Calculated properties

Q: What does ωB97M-V without VV10//ωB97X-D3(BJ) give for gaseous SiF2Br (name: bromodifluorosilyl radical) (remark: not checked against measurements)?
A: The average static electronic dipole polarizability is 7.24 Å³.

Task: estimate the ωB97M-V without VV10//ωB97X-D3(BJ) result for gaseous Mo(NtBu)2(NH2) (name: amidobis(tert-butylimido)molybdenum) (remark: not checked against measurements).
Answer: average static electronic dipole polarizability 26.3 Å³

Task: estimate the ωB97M-V without VV10//ωB97X-D3(BJ) result for gaseous NHEt (name: ethylaminyl radical) (remark: not checked against measurements).
Answer: average static electronic dipole polarizability 5.45 Å³

Q: What does ωB97M-V without VV10//ωB97X-D3(BJ) give for gaseous BBr3(SMe2) (name: tribromo(dimethyl sulfide)boron) (remark: not checked against measurements)?
A: The average static electronic dipole polarizability is 18.6 Å³.